Calculated properties

r2SCAN meta-GGA predicts that orthorhombic tin mercury selenide SnHg₃Se₄ (No. 31) has an average electron effective mass of 0.30 m_e. optB86b-vdW gives tetragonal Mg₃Zr intermetallic (No. 123) a near-Fermi-level density of states (DOS, window half-width ≈ 0.4 eV) of 0.612 states/eV per atom. HSE06 hybrid DFT gives a Cd dopant on a Ge site (Cd_Ge) (5-fold site) in orthorhombic CaGe₂O₅ (1 out of 8) a theoretical widest band gap in the vicinity of the Fermi level of 3.177 eV and a theoretical HOMO-LUMO energy gap ΔEHL of 1.267 eV. HSE06 hybrid DFT gives Se substituting for S in BaCuAsS4 (I-4) (3.12% Se) (remark: doubtful: the cell isn't fully relaxed) a theoretical widest band gap in the vicinity of the Fermi level of 2.390 eV and a theoretical HOMO-LUMO energy gap ΔEHL of 2.390 eV. LC-ωPBE predicts that triclinic AsSeS (No. 1) has a theoretical widest band gap in the vicinity of the Fermi level of 7.188 eV and a theoretical HOMO-LUMO energy gap ΔEHL of 7.188 eV. DFT (PBEsol) gives orthorhombic La₂YPt₄Ga₃ intermetallic (No. 21) a unit-cell edge length a of 5.953 Å, a unit-cell parameter b of 6.071 Å and a length of lattice vector c of 11.26 Å. SOGGA gives the (010) facet of orthorhombic Rh₆CuAl₅ intermetallic (No. 65) (18.8 Å slab) a near-Fermi-level density of states (DOS, window half-width ≈ 0.2 eV) of 0.386 states/eV per atom. HSE06 hybrid DFT gives a Fe dopant on a Mo site (Fe_Mo) (next to 7 Mo, 6 Nb and 1 V) in monoclinic NbVMo₃ intermetallic (No. 15) (1 out of 18) (remark: doubtful: it includes the strain energy of another functional's geometry) an energy of substitution of 2.2 eV. DFT (PBEsol) gives a (100)-oriented tetragonal strontium iridium copper oxide Sr₂IrCuO₆ surface (No. 87) (8.0 Å slab) (remark: not the ground state; doubtful) an E_vac − EF of 4.9 eV. DFT (PBEsol) predicts that a (010)-oriented orthorhombic In₂TeMoO₈ surface (No. 65) (3.5 Å slab) (remark: doubtful) has an E_vac − EF of 4.9 eV. HSEsol predicts that the (101) facet of tetragonal Ti₂Ni intermetallic (No. 140) (13.2 Å slab) has a near-Fermi-level density of states (DOS, window half-width ≈ 0.2 eV) of 0.795 states/eV per atom. MS-B86bl gives the (11-20) surface of Sc2SnN (P63/mmc) (8.2 Å film) (remark: doubtful: it includes the strain energy of another functional's geometry) a surface formation energy of 1.5 J/m2. HSEsol+SOC gives monoclinic Pb₂Cd₂S₃Te (No. 8) a theoretical minimum vertical band gap of 1.154 eV and a hole eff. mass (directional harmonic avg.) of 0.512 m_e. PET-OMat-S (machine-learned potential) gives Rh3Ni2Pt2 (Cmcm) an average volume per atom of 14 Å3/atom. HSE06 hybrid DFT predicts that orthorhombic MgZn₃S₂Se₂ (No. 25) has a hole eff. mass (directional harmonic avg.) of 0.453 m_e. r2SCAN+rVV10 gives Sn substituting for Al (next to 12 Al) in Cu2Al5 (R-3m) (1 in 35) an energy of substitution of 1.1 eV. rMS-RPBEl gives La substituting for Y in Y2Rh3Ge (R-3m) (1 in 8) a near-Fermi-level density of states (DOS, window half-width ≈ 0.4 eV) of 0.515 states/eV per atom. r2SCAN meta-GGA predicts that a (010)-oriented orthorhombic ScSbTe₃ surface (No. 62) (4.2 Å slab) has an ionization potential of 5.6 eV. DFT-LDA gives a (100)-oriented monoclinic Pd₃AsSe surface (No. 12) (15.3 Å slab) a theoretical E_gap of 0.0 eV. MS0 gives orthorhombic Y₂Se₂Te (No. 71) a theoretical E_gap of 2.0 eV. r2SCAN meta-GGA gives a (010)-oriented orthorhombic scandium phosphide Sc₃P surface (No. 62) (12.4 Å slab) a near-Fermi-level density of states (DOS, window half-width ≈ 0.2 eV) of 1.093 states/eV per atom. HLE16 predicts that orthorhombic magnesium vanadium oxide MgVO₃ (No. 63) has a maximum local spin moment of 1.348 μ_B. DFT-LDA gives a Pb dopant on an Al site (Pb_Al) in Ti₂AlC MAX phase (doped with 25% lead) a near-Fermi-level density of states (DOS, window half-width ≈ 0.4 eV) of 0.385 states/eV per atom. r2SCAN meta-GGA predicts that orthorhombic La₄PtNiPd₂ intermetallic (No. 25) has an aggregate shear-wave velocity VS of 1.468 km/s and a Debye temperature (elastic) of 169.1 K. HSE06 hybrid DFT predicts that the (101̄1) facet of rhombohedral Co₄Pd intermetallic (No. 166) (6.6 Å slab) (remark: doubtful: it includes the strain energy of another functional's geometry) has a surface formation energy of 1.5 J/m2. r2SCAN meta-GGA predicts that the (001) surface of NbRu6Al5 (Immm) (19.1 Å film) has a nearest-neighbor distance averaged over all atoms of 2.583 Å, a vertical distance between the film's topmost and bottommost nuclei of 17.01 Å and a shortest nearest-neighbor distance of 2.558 Å. HISS gives a (101)-oriented tetragonal strontium cobalt antimonide SrCo₂Sb₂ surface (No. 139) (4.0 Å slab) (remark: doubtful: it includes the strain energy of another functional's geometry) a surface formation energy of 0.5 J/m2. r2SCAN meta-GGA predicts that monoclinic Ta₁₂Ag₂Ir₁₃ intermetallic (No. 5) (distant pair) has a near-Fermi-level density of states (DOS, window half-width ≈ 0.4 eV) of 0.561 states/eV per atom. r2SCANh gives a S dopant on an O site (S_O) (site 2 of 8) in monoclinic hafnium titanium vanadium oxide HfTi₂VO₈ (No. 8) (1 out of 32) (remark: doubtful) a theoretical widest band gap in the vicinity of the Fermi level of 2.086 eV. r2SCAN meta-GGA predicts that monoclinic titanium iridium germanide Ti₂IrGe₂ (No. 12) has a near-Fermi-level density of states (DOS, window half-width ≈ 0.2 eV) of 0.558 states/eV per atom. r2SCAN+rVV10 gives a Bi dopant on a Se site (Bi_Se) (next to 4 Zn) in trigonal HgZn₃Se₂Te₂ (No. 156) (1 out of 8) an energy of substitution of 2.5 eV. r2SCAN meta-GGA gives the (110) facet of tetragonal TaPd intermetallic (No. 129) (7.0 Å slab) a surface formation energy of 2.3 J/m2.